Calculated properties

- Ti-V-Fe compound Ti2V3Fe (space group R-3m): LDA density of states within about 0.4 eV of the Fermi level 1.082 states/eV per atom
- Ag9In2Bi (space group P4/mmm), neutral C interstitial, 24-atom cell: HSE12s density of states within about 0.4 eV of the Fermi level 0.240 states/eV per atom